O dangling bond (backed by one Ge) with added H near the interface of GeO2 on Ge(111), 5.3 Å from interface 2 on the amorphous GeO2 side by HSE (remark: one site in one model; a lower structure may be missing; not checked against measurements) => passivation reaction energy referenced to molecular H2 (EF at Ge mid-gap, negative = exothermic) -2.21 eV
β-silicon carbide, Al(Si)-Al(Si), 3C polytype, charge -1, spin 1/2, about C2v symmetry, nucleus: C with 2 Si at 1.83 Å and 2 Al at 2.01 Å, with the most spin by PBEsol on HSE06 geometries => ¹³C isotropic hyperfine parameter a_iso 15.7 MHz, dipolar part of the ¹³C hyperfine interaction, (A∥ − A_iso)/2 25.3 MHz, N↑ − N↓ in the atom's Voronoi cell 0.265 electrons
reconstructed clean monoclinic HfO2(001) after O → 2 F replacement at a density of 11.4 per nm², recoil ejection of HfF from the surface, outward-normal kick to the whole HfF group incl. shared ligands, 3 Hf-O, 3 Hf-F and 1 F-Hf bonds to the surface, Hf 1.41 Å below the highest atom, 1.06 nm² cell, 0 K, one trajectory, 22.13 eV recoil by r2SCAN molecular dynamics (remark: may be off, as the trajectory didn't conserve energy well) => ΔE_pot(t = 117.57 fs) 11.29 eV, ΔE_pot(t = 142.71 fs) 11.67 eV, ΔE_pot(t = 169.12 fs) 12.89 eV, ΔE_pot(t = 202.34 fs) 12.47 eV, ΔE_pot(t = 242 fs) 15.02 eV, ΔE_pot(t = 278.97 fs) 14.19 eV
gaseous InCl2(OCH2CF3), name: dichloro(2,2,2-trifluoroethoxo)indium by binary-encounter-Bethe (BEB) theory on G0W0 levels//ωB97X-D3(BJ) (remark: not checked against measurements) => peak position of the electron-impact ionization cross section 90 eV
amorphous In-Ga-Zn oxide (In:Ga:Zn = 3:2:1), O atom (bonded to 1 In and 2 Ga; 3.89 Å from the defect) at interstitial H (charge -1; as H on metal; nearest metals In at 1.9 Å, In at 1.9 Å, Zn at 2.3 Å, In at 2.7 Å and Ga at 3.3 Å) by r²SCAN (remark: such values missed their lab check; a learned potential made the glass; usually not the lowest form at this charge) => ¹⁷O quadrupole coupling constant (C_Q) 4.88 MHz, asymmetry ηQ of the quadrupole coupling tensor 0.17
monoclinic zirconia [P21/c], Cr(Zr), charge -1, spin 3/2, about C1 symmetry, nucleus: O with 1 Cr at 1.94 Å and 2 Zr at 2.05 to 2.07 Å, 1.94 Å from the atom with the most spin by HSE => ¹⁷O Fermi contact term 2.51 MHz, ¹⁷O dipolar hyperfine coupling T (A∥ = a_iso + 2T) 2.06 MHz, oxygen-17 quadrupole coupling constant (QCC) -1.94 MHz, asymmetry of the EFG tensor 0.69, N↑ − N↓ in the atom's Voronoi cell 0.007 electrons, s-orbital spin population in the atom's PAW sphere -0.001 electrons
Al(CH3)3 on Al-terminated Al3Ti(110) with 6.4 I atoms per nm² preadsorbed, slab cell with a surface area of 1.4 nm² by r2SCAN+rVV10//rev-vdW-DF2 (remark: the same calculation in rev-vdW-DF2 missed its lab check on clean surfaces; an adsorbed state may be short-lived; the layer has a lower arrangement that the search missed; it binds differently on the clean surface) => E_ads − E_ads(clean surface), positive if weaker 0.55 eV
TS2 for Sc–N bond cleavage in Sc(OH)2(H2O)-NHSc(OH)2(H2O) (ScN cluster model) by aqueous HF2⁻, 3 further explicit waters, etchant at 1 mol/L, a path on which the metal first binds the new group; at this point: Sc-F forms and Sc-O breaks by ωB97M-V/SMD//B3LYP-D4 => Wiberg bond index of the Sc–N bond to the leaving group 0.47, partial charge on the central Sc from IAO population analysis 1.36 e, charge of the departing N atom in the intrinsic atomic orbital basis -0.98 e, Wiberg bond index of the forming Sc–F bond 0.16
interstitial O in amorphous In-Ga-Zn oxide (In:Ga:Zn = 2:1:2), at a site where it rests at charge 0 as a peroxide ion, with O bonded to Ga at 1.97 Å, In at 2.24 Å, and O bonded to Zn at 1.98 Å, Zn at 2.00 Å, Zn at 2.43 Å by HISS (remark: a learned potential made the glass; not checked against measurements, and a related check on crystals missed; a single hole may be bound too weakly; one site in one model; a lower form exists; includes a lasting rearrangement of the glass) => E_CBM - E(-/2-) 1.77 eV, E(-/2-) - E_VBM 1.37 eV
bare Cu(110), surface Cu atom (bonded to 11 Cu, and to Si of the adsorbate; 1.2 Å below the adsorbate-free surface's top heavy atom) beside the adsorbed product of the step SiH2Cl2 → SiH2Cl* + Cl*, coverage 0.93 per nm² by RPBE ΔSCF on r2SCAN+rVV10 geometries (remark: its lab check passed, but had no case like this; the product may have lower forms) => binding energy of the Cu 2p3/2 photoemission line (zero at the Fermi level, calibrated using one measured line) 933.09 eV, EB(Cu 2p3/2) − EB(substrate Cu 2p3/2) 0.28 eV
diamond cubic Si [Fd-3m], Se on Si's site next to interstitial O, charge +1, spin 1/2, about Cs symmetry, nucleus: Si with 4 Si at 2.35 to 2.36 Å, 5.83 Å from the atom with the most spin, mean of 2 alike by HSE (remark: probably depends on the cell's size; the isotropic part lacks core polarization) => ²⁹Si a_iso -18.4 MHz, ²⁹Si dipolar hyperfine coupling T (A∥ = a_iso + 2T) -0.59 MHz
gaseous CoH(cod), name: (1,5-cyclooctadiene)hydridocobalt by binary-encounter-Bethe (BEB) theory on G0W0 levels//ωB97X-D3(BJ) (remark: not checked against measurements; a ground state's spin is unsure) => rate coefficient for ionization by electron impact (Maxwell–Boltzmann distribution, k_BT_e = 2 eV) 1.2e-15 m³/s, rate coefficient for ionization by electron impact (Maxwell–Boltzmann distribution, k_BT_e = 3 eV) 7e-15 m³/s, rate coefficient for ionization by electron impact (Maxwell–Boltzmann distribution, k_BT_e = 5 eV) 3.8e-14 m³/s, rate coefficient for ionization by electron impact (Maxwell–Boltzmann distribution, k_BT_e = 10 eV) 1.8e-13 m³/s
the aqueous cleavage of the Ti-N bond of Ti(OH)3-NHTi(OH)3 (a cluster model of the oxidised surface of a nitride of Ti) by HCl, 3 further explicit waters, etchant at 1 mol/L, its parts already together, a path on which the metal first binds the new group by ωB97M-V/SMD//B3LYP-D4 (remark: this method missed its lab check; no saddle was found, so a constrained structure stands in for it; includes the metal's uptake of water; the metal may hold too few waters; forms with a further bridge, which can be much lower, were left out) => ΔE_elec of the Ti–N bond-breaking transition state TS2 vs. separated reactants -106.2 kJ mol⁻¹
substitutional C on an Hf site near the amorphous HfO2/amorphous SiO2 interface, d = 0.1 Å from interface 2 into a-SiO2, local coordination 7 × O by r²SCAN (remark: one site in one model; includes a wider rearrangement of the stack; involves a charge at which the stack's own anions bond to each other; not converged with the cell's size; its depth differs with its charge; the same calculation in HSE06 missed its lab check) => Hubbard U of the defect level, U_eff, with q = +1 as the middle charge state -0.37 eV
aqueous SiF3-NHCH3 + H3PO4 reaction (Si–N cleavage, SiCN cluster model), associative attack at 1 molar etchant, with 3 more water molecules included explicitly by ωB97M-V/SMD//B3LYP-D4 (remark: this method missed its lab check; in ωB97M-V/SMD it lies below a neighboring minimum, so is no barrier from that side) => G(TS4) − G(separated reactants) for H transfer at 25 °C -62.6 kJ mol⁻¹
wurtzite gallium nitride, H(i)-In(Ga), charge +1, atom: N with 1 H at 1.03 Å, 3 Ga at 2.04 to 2.05 Å and 1 In at 2.23 Å, 1.0 Å from the defect by r2SCAN ΔSCF (remark: such values missed their lab check) => N 1s core-level shift relative to the perfect crystal 1.54 eV, initial-state component of the nitrogen 1s XPS chemical shift, referenced to the defect-free host 1.29 eV, final-state term of the N 1s CLS (referenced to the defect-free bulk) 0.25 eV
zirconium trialuminide [I4/mmm], free-standing [110] NW (diameter 0.56 nm), D0₂₃ structure, 8 atoms per repeat unit, composition Al6Zr2, 300 K, current along the wire axis by r²SCAN (remark: not checked against measurements; partly reconstructed from the ideal cut; magnetic here, unlike the bulk, perhaps spuriously) => conductance in the ballistic limit 2.20 G₀, Sharvin conductance per unit area 0.702 ×10¹⁵ S/m², specific ballistic conductance (G/A) divided by its bulk value 1.63, σ/σ_bulk in the constant relaxation time approximation with τ = τ_bulk 2.00, percentage of ballistic conductance carried by majority-spin electrons 68 %
a 6-layer stack of BN in Ab Bc Ab Ca Bc Ca stacking, sites lettered from the bottom, anions in capitals by DFT-LDA (remark: not checked against measurements; the LDA lacks long-range dispersion) => Eb per interface 10.28 meV Å⁻²
first transition state in the aqueous cleavage of the Sn-O bond of Sn(CH3)(OH)2-OSn(OH)2CH3 (a cluster model of a tin-oxo resist) by acetic acid, 3 further explicit waters, etchant at 1 mol/L, a path on which the metal first binds the new group; at this point: Sn-O forms and H transfer by ωB97M-V/SMD//B3LYP-D4 (remark: the vibrations don't confirm a saddle) => Wiberg bond index of the Sn–O bond to the leaving group 0.61, partial charge on the central Sn from IAO population analysis 1.82 e, charge of the departing O atom in the intrinsic atomic orbital basis -0.99 e
PtSSe (S-Pt-Se from the bottom) on ZrS2 bilayer with both layers on AbC sites, bottom-up stacking notation, uppercase anions, strained into a commensurate 1×1 cell by rev-vdW-DF2 (remark: not checked against measurements) => VBM relative to the vacuum level above -5.536 eV, energy of the conduction band bottom with the top-side vacuum level set to zero -4.930 eV
interstitial Si near the interface of Si4O5N2 on Si(001), 0.3 Å past interface 1 into the amorphous Si4O5N2, for q = +2 bound to 1 N + 3 Si, for q = -2 bound to 1 O + 2 Si by r²SCAN (remark: one site in one model; includes a wider rearrangement of the stack; the defect moves or rebonds away from this site; a charge may be bound only by the small cell; the same calculation in HSE06 missed its lab check) => Hubbard U of the defect level, U_eff, with q = -1 as the middle charge state -0.88 eV
product complex (PC) for the silylation Zn(C2H5)2(g) + Si2Cl6(g) → Zn(SiCl3)(C2H5)(g) + SiCl3CH2CH3(g), 2S+1 = 1 by ωB97X-D3(BJ) => ΔS with respect to the free reactants at 298 K and 1 bar -170.6 J/(mol K), sum of Hirshfeld charges on the atoms of the first reactant 0.10 e
cubic La2O3 [Ia-3], interstitial K by r²SCAN => QTAIM charge of the K atom with the defect in the +1 charge state 0.75 e
Si vacancy near the interface of a SiO2 layer on 4H-SiC(11-20), 4H-SiC side of interface 1, depth 5.3 Å, site with 4 C neighbors by TASK (remark: one site in one model; shallow levels aren't counted; the defect moves or rebonds away from this site) => favored charge state with the Fermi energy at the 4H-SiC VBM 2 e, defect charge state with the Fermi level at the conduction band edge of 4H-SiC -3 e
the reaction IrCp(CO)2* + O* → Ir(CO)2* + cyclo[CH(O)CHCHCHCH]* on Ir(100) by rev-vdW-DF2 (remark: this method missed its lab check; an adsorbate's ring lies on the surface, and has nearly left its metal; a much lower path may exist) => E_act vs. separately adsorbed reactants 1.62 eV
amorphous oxide of In and Zn in the atomic ratio 1:2, O atom (bonded to 1 In and 3 Zn; 3.97 Å from the defect) at interstitial H (charge +1; as a hydroxyl; nearest metals Zn at 2.4 Å, Zn at 2.5 Å, Zn at 2.6 Å, In at 2.7 Å and Zn at 3.0 Å) by r²SCAN (remark: such values missed their lab check; a learned potential made the glass) => ¹⁷O quadrupole coupling constant (C_Q) 2.67 MHz, asymmetry ηQ of the quadrupole coupling tensor 0.34
ZnF2(110) with one added ZnF2 unit, ligand transfer F* + TiCl4 → Cl* + TiFCl3, which hands Cl to the added Zn atom (originally bonded to 5 F), 1.65 nm² cell by rev-vdW-DF2//r2SCAN+rVV10 (remark: not checked against measurements) => E_ads of the reactant prior to reaction (more negative = stronger binding) -1.45 eV, energy of the adsorbed product state with respect to the separated reactants -1.16 eV, energy of reaction from isolated reactants to desorbed products, with the surface in its most stable structure found -0.64 eV
silicon-rich hydrogenated amorphous silicon nitride (SiN:H) with 13% H (modelled as Si52N56H16), reaction Si-H + H2 → Si-H + H2 of one molecule with one Si-H bond, lowest found in a search over such bonds by r2SCAN on r2SCAN+rVV10 geometries (remark: barely checked against measurements; the glass is a bond-switching model; probably about 0.2 eV too low, to judge by coupled cluster on molecules) => TS energy (relative to the isolated molecule and bare glass) 1.91 eV
CuAu-I ordered InGaAs2 [P-4m2], Re(Ga), total magnetic moment 1 μB for q = +1 and 0 μB for q = 0 by HSE (remark: such energies were too low in their lab check) => vertical transition energy for radiative electron capture, initial charge state +1 0.14 eV, vertical optical ionization energy, electron to the conduction band, initial charge state 0 0.29 eV, vertical PL energy, valence band hole captured by the defect at q = 0 0.34 eV, E_opt (vertical), hole photoionization to the valence band from charge +1 0.49 eV
platinum [Fm-3m], Co solute atom at the (111) surface, (332) vicinal, no reconstruction, step B (close-packed, triangular microfacet), 12.8 Å terraces, Co_ad on the terrace (fcc hollow), 1 Co/8.3 Å of step by GGA-PBEsol => height h above the ideal (unrelaxed) terrace 1.74 Å, minimum Co-Pt distance 2.37 Å
Mn_6 cluster on a 1T-HfS2 monolayer, putative global minimum, unreacted with the surface by GGA-PBEsol (remark: the same calculation in r2SCAN+rVV10 missed its lab check) => energy gain per atom on clustering of isolated adatoms (positive if clustering is favorable) -0.29 eV, detachment energy of one atom to an isolated adatom -0.09 eV, binding energy per atom relative to free atoms (positive = bound) 3.12 eV, dissociation energy into adsorbed 4-atom and 2-atom clusters 0.66 eV, dissociation energy into adsorbed 3-atom and 3-atom clusters -0.10 eV
θ-alumina, Mg(Al)-F(O), charge -1, spin 1/2, on the O site with 3 Al at a mean 1.83 Å and the Al site with 6 O at a mean 1.93 Å, about C1 symmetry, nucleus: Al with 6 O at 1.78 to 2.04 Å, 3.23 Å from the atom with the most spin by HSE (remark: this charge is never the stable one; the isotropic part lacks core polarization) => principal ²⁷Al hyperfine coupling of smallest magnitude 72.8 MHz, intermediate-magnitude principal component of A(²⁷Al) 72.8 MHz, largest-magnitude principal value of the ²⁷Al hyperfine tensor 80.9 MHz